Simulation summary

DFT (PBEsol) run on In diffusion along the Σ7 (21-30)[0001] symmetric tilt grain boundary in hcp Ru (remark: the same calculation in r2SCAN missed its lab check) finished: energy of In in the substitutional position above its ground-state configuration there = 0.00 eV, energy difference between the substitutional In–vacancy pair on Ru sites and the most stable state of In there = 0.99 eV, relative energy of the In interstitial or interstitialcy, referenced to the most stable In state there = 1.14 eV